Computed values

When LaPd2Zn in Cmcm is calculated with PBE, the net moment is 0.0 μB/atom. We ran r2SCAN+rVV10 on Mn$_7$Zr$_2$S$_{11}$ (manganese zirconium sulfide) in C2/m, no. 12 and found that its density is 4.03 g/cm³, its energy above competing phases is 51 meV/atom and its cohesive energy is 4.76 eV/atom.